First-principles data

MFM capacitor at 0 V (ferroelectric: tetragonal P4mm PbTiO3 (001), both electrodes: Pt (001)), 17 cation planes thick, ending in PbO, fcc Pt strained to fit the film, abrupt single-domain model, with La in place of all the outermost cations at its top interface, polarized away from the top interface
functional: r2SCAN+rVV10
remark: not checked against measurements; a band edge is near the Fermi level in r2SCAN+rVV10, so carriers may spill into the film
electron barrier shift ΔΦe at the upper interface (nonstoichiometric minus stoichiometric): 0.49 eV

ferroelectric Pca2_1 Hf0.5Zr0.5O2(001) film sandwiched between W(110) electrodes under short-circuit conditions, 8 cation planes thick, ordered alloy, bcc W strained to fit the film, abrupt single-domain model, polarization counted from cubic fluorite, with 1/6 O removed for each outermost cation at its top interface, polarized toward the top interface
functional: TASK on r2SCAN+rVV10 geometries
remark: not checked against measurements
electron barrier shift ΔΦe at the upper interface (nonstoichiometric minus stoichiometric): -0.16 eV